When BaSr3 in Pmmm is calculated with DFT-r2SCAN, the electrons per atom (filled shells, Ba 5p) is 6.0 and the band centre from the Fermi level (filled shells, Ba 5p) is -14.74 eV.
We ran DFT-r2SCAN on Am6TeO12 in No. 148 and found that its electrons per atom (filled shells, Te 5p) is 1.3, its band centre from the valence band top (filled shells, Te 5p) is -7.56 eV, its electrons per atom (filled shells, O 2p) is 4.8 and its band centre from the valence band top (filled shells, O 2p) is -4.43 eV.
When CaAc2HfO6 in P21/c is calculated with DFT-r2SCAN, the electrons per atom (filled shells, O 2p) is 4.9 and the band centre from the valence band top (filled shells, O 2p) is -1.39 eV.
We ran DFT-r2SCAN on Ti3FeCo2 in No. 164 and found that its electrons per atom (filled shells, Ti 3d) is 2.9, its band centre from the Fermi level (filled shells, Ti 3d) is -2.31 eV, its electrons per atom (filled shells, Fe 3d) is 6.9, its band centre from the Fermi level (filled shells, Fe 3d) is -1.98 eV, its electrons per atom (filled shells, Co 3d) is 7.8 and its band centre from the Fermi level (filled shells, Co 3d) is -2.60 eV.
We ran DFT-r2SCAN on ErZnGa in No. 194 and found that its electrons per atom (filled shells, Er 5d) is 2.3, its band centre from the Fermi level (filled shells, Er 5d) is -2.34 eV, its electrons per atom (filled shells, Zn 3d) is 9.9, its band centre from the Fermi level (filled shells, Zn 3d) is -7.55 eV, its electrons per atom (filled shells, Ga 4s) is 1.3 and its band centre from the Fermi level (filled shells, Ga 4s) is -6.76 eV.
We ran DFT-r2SCAN on YAu2ZnAl in No. 119 and found that its electrons per atom (filled shells, Al 3p) is 2.7 and its band centre from the Fermi level (filled shells, Al 3p) is -3.64 eV.
We ran DFT-r2SCAN on Cs2GaF5 in No. 123 and found that its electrons per atom (filled shells, Cs 5p) is 5.9, its band centre from the valence band top (filled shells, Cs 5p) is -4.38 eV, its electrons per atom (filled shells, Ga 4s) is 0.4, its band centre from the valence band top (filled shells, Ga 4s) is -4.60 eV, its electrons per atom (filled shells, Ga 4p) is 0.6 and its band centre from the valence band top (filled shells, Ga 4p) is -2.96 eV.
We ran DFT-r2SCAN on Ca2Mg2Zn in No. 15 and found that its electrons per atom (filled shells, Zn 3d) is 10 and its band centre from the Fermi level (filled shells, Zn 3d) is -7.18 eV.
We ran DFT-r2SCAN on Ag3AuS2 in No. 214 and found that its electrons per atom (filled shells, Ag 4d) is 9.9, its band centre from the valence band top (filled shells, Ag 4d) is -3.75 eV, its electrons per atom (filled shells, Au 5d) is 9.5, its band centre from the valence band top (filled shells, Au 5d) is -4.00 eV, its electrons per atom (filled shells, S 3p) is 4.9 and its band centre from the valence band top (filled shells, S 3p) is -3.43 eV.
When TlIBr2 in No. 166 is calculated with r2SCAN+rVV10, the electrons per atom (filled shells, Tl 6s) is 2.0, the band centre from the valence band top (filled shells, Tl 6s) is -3.76 eV, the electrons per atom (filled shells, Tl 6p) is 0.8, the electrons per atom (filled shells, I 5p) is 4.9, the band centre from the valence band top (filled shells, I 5p) is -1.25 eV and the electrons per atom (filled shells, Br 4p) is 5.3.
When Zn11GaSn in C2/m is calculated with DFT-r2SCAN, the electrons per atom (filled shells, Sn 5s) is 1.9, the band centre from the Fermi level (filled shells, Sn 5s) is -6.80 eV, the electrons per atom (filled shells, Sn 5p) is 3.0 and the band centre from the Fermi level (filled shells, Sn 5p) is -3.78 eV.
When Ba2MgPt2 in No. 71 is calculated with DFT-r2SCAN, the electrons per atom (filled shells, Ba 5p) is 6.0, the band centre from the Fermi level (filled shells, Ba 5p) is -13.98 eV, the electrons per atom (filled shells, Pt 5d) is 9.4 and the band centre from the Fermi level (filled shells, Pt 5d) is -2.98 eV.